Computed values

We ran HISS on F_O in amorphous In-Ga-Zn-O (In:Ga:Zn = 1:1:2) (on a host O site, original nearest neighbours Ga (1.86 Å), Ga (1.88 Å) and Zn (1.99 Å)) (remark: a learned potential made the glass; not checked against measurements; one site in one model) and found that its reaction energy for filling the oxygen vacancy with ½F2 (charge state 0 → +1, Fermi level at the CBM, negative if favorable) is -4.40 eV and its reaction energy for filling the oxygen vacancy with ½F2 (charge state +2 → +1, Fermi level at the CBM, negative if favorable) is -5.89 eV.
When a single gas-phase pair of neutral Rb and Ag atoms (vs. Ecm, classical scattering on the repulsive part of V(r), lowest state found) is calculated with scalar-relativistic CCSD(T) (remark: not checked against measurements), the momentum transfer cross-section σmt at a collision energy of 100 eV is 4.81 Å², the momentum transfer cross-section σmt at a collision energy of 300 eV is 3.08 Å², the momentum transfer cross-section σmt at a collision energy of 1000 eV is 1.75 Å² and the momentum transfer cross-section σmt at a collision energy of 3000 eV is 0.912 Å².
When an O atom (bonded to N, and to Si of the surface) of intact adsorbed N2O on pristine CoSi2(111) terminated by a complete Si–Co–Si triple layer (at a coverage of 0.91/nm²) is calculated with RPBE ΔSCF on r²SCAN+rVV10 geometries (remark: not checked against measurements; at best metastable, as a reacted form is lower), the O 1s binding energy shift relative to O bonded to N in gas-phase N2O (work function of the adsorbate-free surface added) is -5.21 eV.
When the elementary step H2O* + Cl* → HCl* + OH* on Cu(111) is calculated with harmonic transition-state theory on RPBE//rev-vdW-DF2, the log10 of the forward reaction rate per site in s⁻¹ at unit coverages and 200 °C is 1.9, the log10 of the forward reaction rate per site in s⁻¹ at unit coverages and 300 °C is 3.7, the log10 of the forward reaction rate per site in s⁻¹ at unit coverages and 400 °C is 5.1 and the log10 of the reverse rate coefficient in s⁻¹ per surface site at 300 °C, for unit coverages of the reacting species is 12.0.
When a single gas-phase pair of neutral S and Zr atoms (lowest potential curve found, separated-atom asymptote set to zero) is calculated with scalar-relativistic ωB97M-V (remark: not checked against measurements), the interaction energy ΔE_int at 0.2 Å is 11605.4 eV, the interaction energy ΔE_int at 0.25 Å is 7102.9 eV, the interaction energy ΔE_int at 0.3 Å is 4643.1 eV, the interaction energy ΔE_int at 0.35 Å is 3218.5 eV, the interaction energy ΔE_int at 0.4 Å is 2322.3 eV and the interaction energy ΔE_int at 0.45 Å is 1668.6 eV.
When a surface Ru atom (bonded to 6 Al and 4 Ru, and to Cl of the adsorbate; 0.1 Å above the adsorbate-free surface's top heavy atom; one of 2 alike) beside reacted AlMeCl2 (split into CH3AlCl (on Ru) and Cl (on Al and Ru)) on clean RuAl(110) slab (at a coverage of 1.00/nm²) is calculated with PBEsol ΔSCF on r²SCAN+rVV10 geometries (remark: its lab check passed, but had no case like this; other products may be lower), the ruthenium 3d5/2 core-electron binding energy shift (ΔCEBE) from the same level in the substrate is -0.03 eV.
When gaseous CH3C(CH2)CCH (10 Pa in 100 Pa of N2) is calculated with unimolecular rate theory on ωB97M-V//PBE0-D3(BJ) (remark: this method missed its lab check on main-group rates; faster routes may be missing), the lg(k_upper / s⁻¹) at 100 °C, one-step unimolecular decomposition, sum over channels is -34.6, the lg(k_upper / s⁻¹) at 200 °C, one-step unimolecular decomposition, sum over channels is -23.3, the lg(k_upper / s⁻¹) at 300 °C, one-step unimolecular decomposition, sum over channels is -15.9, the lg(k_upper / s⁻¹) at 400 °C, one-step unimolecular decomposition, sum over channels is -10.7 and the lower bound on decomposition temperature T_dec, defined by a total one-step unimolecular rate of 0.01 s⁻¹ is 685 °C.
We ran LAK on r²SCAN geometries on a Zn atom (neighbours O at 1.88, 1.98 and 2.06 Å; H at 1.71 Å; nearest metal Ga at 2.81 Å; 1.71 Å from the defect) at an O vacancy holding one H (charge +1; as H on metal; the missing O was bonded to 1 Ga and 2 Zn; nearest metals Zn at 1.9 Å, Zn at 2.1 Å, Ga at 2.1 Å, Zn at 2.8 Å and In at 3.3 Å) in InGaZnO4 (amorphous) (remark: such values missed their lab check; a learned potential made the glass; includes a lasting rearrangement of the glass; the sign means little, as η is near 1) and found that its ⁶⁷Zn NMR quadrupolar coupling parameter C_Q is -20.6 MHz and its electric field gradient asymmetry parameter is 0.99.
We ran r²SCAN on r²SCAN+rVV10 geometries on a surface Ru atom (bonded to H and 9 Ru, and to N and Si of the adsorbate; 1.1 Å below the adsorbate-free surface's top heavy atom; one of 2 alike) beside reacted trisilylamine (split into H4NSi3 (on O and Ru) and 5 × H (on Ru)) on 0.25 ML O(hcp)/Ru(0001)-(2×2) (at a coverage of 0.99/nm²) (remark: other products may be lower) and found that its Bader atomic charge q(Ru) in the electronic ground state is 0.03 e and its Bader charge on Ru in the core-hole state, including the charge of the hole is -0.26 e.
We ran HSE06 on Pca2₁ HfO2 with 6.25% Si on the cation sites (fully relaxed, single Hf30Si2O64 SQS) and found that its average clamped static dielectric constant is 24.1, its clamped static relative permittivity along a (long axis) is 18.4, its static dielectric constant along b at fixed strain is 26.1 and its static relative permittivity εr along the polar c-axis at constant strain is 27.8.
When Au on In's site in bixbyite In2O3 [Ia-3] (charge 0, on the In site with 6 O at 2.13 to 2.23 Å, atom: In with 6 O at 2.05 to 2.25 Å, 3.9 Å from the defect) is calculated with r²SCAN ΔSCF (remark: such values missed their lab check, which had only other elements), the indium 3d core-electron binding energy minus its value at the same site in the defect-free lattice is -0.21 eV, the In 3d binding energy minus its site-averaged value in the defect-free lattice is -0.19 eV, the initial-state In 3d binding-energy shift with respect to the corresponding site in the pristine crystal is -0.20 eV and the final-state term of the In 3d CLS (referenced to the equivalent site in the defect-free bulk) is -0.01 eV.
We ran HSE06 on r²SCAN geometries on an O atom (bonded to 4 In; 2.82 Å from the defect) at an O vacancy (charge +2; the missing O was bonded to 2 In and 1 Zn; nearest metals Zn at 2.1 Å, In at 2.4 Å, In at 2.4 Å, Zn at 3.0 Å and In at 3.3 Å) in amorphous In-Ga-Zn oxide (In:Ga:Zn = 5:1:6) (remark: such values missed their lab check; a learned potential made the glass; includes a lasting rearrangement of the glass) and found that its ¹⁷O quadrupolar coupling constant C_Q is 1.09 MHz.
When Ir_3/TiO2(110) (rutile, clean surface) (lowest-energy structure found, unreacted with the surface) is calculated with rev-vdW-DF2 (remark: the same calculation in r2SCAN+rVV10 missed its lab check; depends on the slab's thickness), the per-atom dissociation energy of the supported cluster into isolated adatoms is 1.79 eV, the adatom detachment energy (one atom, final state an isolated adatom) is 2.69 eV, the per-atom energy with the bulk metal as zero is 3.10 eV and the per-atom atomisation energy of the adsorbed cluster into gas-phase atoms, leaving the clean slab is 4.61 eV.
When wet-chemical oxidation of the Ge-H bond in Ge(GeH3)2F-H (cluster model for Ge) with an aqueous H2O2 solution (with 3 extra water molecules treated explicitly, 1 mol L⁻¹ etchant, oxidation via a multistep mechanism) is calculated with ωB97M-V/C-PCM//B3LYP-D4 (remark: this method missed its lab check), the relative Gibbs energy of the pre-reactive complex (25 °C, separated reactants as zero) is 39.5 kJ mol⁻¹, the ΔGIM relative to the sum of the isolated reactants (adduct intermediate, T = 25 °C) is 77.2 kJ mol⁻¹ and the free energy of the product complex with respect to the isolated reactants at 25 °C is -352.1 kJ mol⁻¹.
We ran ωB97M-V//ωB97X-D3(BJ) on the gas-phase dissociation Mo(iPrCp)2H2 → Mo(iPrCp)2H + H (remark: not checked against measurements) and found that its energy required to break the bond at T = 0 K is 2.78 eV.
We ran RPBE//rev-vdW-DF2 on CH3NC(CH3)NCH2 on the Al/Co-terminated (110) surface of CoAl (remark: the same calculation in rev-vdW-DF2 missed its lab check on binding energies) and found that its harmonic-oscillator adsorption free energy at 10 Pa, 200 °C is 0.39 eV, its harmonic-oscillator adsorption free energy at 10 Pa, 300 °C is 0.72 eV and its harmonic-oscillator adsorption free energy at 10 Pa, 400 °C is 1.05 eV.
When 4H-SiC (P63mc) doped with bismuth to 1.0×10²¹ cm⁻³ (2.08% of the carbon sites) (periodic neutral impurity centers of 3m symmetry, hexagonal site with a first shell of 4 Si, pristine r2SCAN lattice vectors, non-SOC calculation) is calculated with HSE06 on r²SCAN geometries (remark: not checked against measurements; another form is close in energy, and other methods may prefer it), the εF − εc for rigid undoped-host bands at matched electron concentration is 0.329 eV and the N(EF) of the undoped host with rigid bands filled to the same electron concentration is 6.5e+21 per eV per cm³.
When an F atom (bonded to N of the surface; accepting an H bond from O) of reacted F2 (split into HF (with H from the slab, with no bond to the surface) and F (on N)) on (0001) surface of β-Si3N4 with OH and NH coverages of 6.0 and 6.0 nm⁻² (at a coverage of 0.67/nm²) is calculated with HSE06 ΔSCF on r²SCAN+rVV10 geometries (remark: its lab check passed, but had no case like this; the surface is metastable, as it has a lower form; other products may be lower; less sure, as electrons probably drifted into a level that the hole pulls down), the F 1s BE (vs. E_vac of the adsorbate-free surface, one-point calibration to experiment) is 691.94 eV.
When H_i defect in amorphous Ga-Zn oxide, cation ratio Ga:Zn = 1:5 (150-atom supercell, sample 4) is calculated with HSE06 (relaxed in HSE06) (remark: a learned potential made the glass; the activation energy is too high, to judge by measurements), the percolation threshold energy for long-range hopping above the most stable site, charge state +1 is 1.03 eV.
When an O atom (bonded to 1 In and 2 Ga at 1.86 to 2.16 Å) in amorphous InGaO_x (In/Ga = 1/2) (defect-free, melt-quenched sample 1) is calculated with HSE06 on r²SCAN geometries (remark: such values missed their lab check; a learned potential made the glass), the ¹⁷O quadrupolar coupling constant C_Q is 5.57 MHz.
We ran PBEsol ΔSCF on r²SCAN+rVV10 geometries on a surface Hf atom (bonded to 3 O and 4 F, and to O of the adsorbate; 2.2 Å below the adsorbate-free surface's top heavy atom) beside intact adsorbed RuO4 on surface-fluorinated (-111)-oriented monoclinic HfO2 (fluorine areal density 18.3 nm⁻²) (at a coverage of 0.76/nm²) (remark: its lab check passed, but had no case like this; the surface is metastable, as it has a lower form; its calibration, in a metal, may not carry over; a bond of the surface opens; less sure for a transition metal in a compound) and found that its Hf 4f7/2 BE (vs. E_vac of the adsorbate-free surface, one-point calibration to experiment) is 24.28 eV.
We ran scalar-relativistic CCSD(T) on a single gas-phase pair of neutral Si and Ni atoms (lowest potential curve found, separated-atom asymptote set to zero) (remark: not checked against measurements) and found that its interaction energy ΔE_int at 1.2 Å is 18.49 eV, its interaction energy ΔE_int at 1.3 Å is 10.45 eV, its interaction energy ΔE_int at 1.4 Å is 5.201 eV, its interaction energy ΔE_int at 1.5 Å is 1.773 eV, its interaction energy ΔE_int at 1.6 Å is -0.438 eV and its interaction energy ΔE_int at 1.8 Å is -2.590 eV.
We ran HSE06 on r²SCAN geometries on an O atom (bonded to 4 In; 3.24 Å from the defect) at interstitial H (charge -1; as a hydroxyl; nearest metals In at 2.5 Å, In at 2.7 Å, Zn at 2.8 Å, Zn at 2.8 Å and In at 2.9 Å) in amorphous mixed oxide of indium, gallium and zinc in the atomic proportions 2:1:1 (remark: such values missed their lab check; a learned potential made the glass; the structure isn't a minimum in HSE06; metals trap two of the electrons, and in HSE06 such forms are almost never as stable as charge +1; includes a lasting rearrangement of the glass) and found that its ¹⁷O quadrupolar coupling constant C_Q is -1.18 MHz.
When an O atom (neighbours Zn at 1.91 Å (which has 5 O), Zn at 1.96 Å (4 O), In at 2.06 Å (5 O); 2.45 Å from the defect) at interstitial H (charge 0; as H on metal; nearest metals Zn at 1.7 Å, Zn at 2.0 Å, Zn at 3.0 Å, Zn at 3.2 Å and In at 3.3 Å) in amorphous mixed oxide of indium, gallium and zinc in the atomic proportions 1:1:4 is calculated with LAK on r²SCAN geometries (remark: a learned potential made the glass; the structure isn't a minimum in HSE06; this form is never the stable one in HSE06), the s-orbital spin population in the atom's PAW sphere is 0.004 electrons and the p-projected spin density integrated over the atomic PAW sphere is 0.073 electrons.